Simulation summary

When Ga2 Se4 Te1 [C2/m] is calculated with PET-OMAD-S+D3(BJ) (machine-learned potential) (remark: doubtful: the cell and its end members may not have kept one structure), the energy of mixing ΔE_mix (reference states: Ga2Se5 and Ga2Te5, both in space group C2/m) is -59.62 meV per atom.